Simulation summary

Calculations on TaVC2 (P4/mmm, tetragonal) with SevenNet-0 (machine-learned potential) yield a bulk modulus B0 of 328 GPa.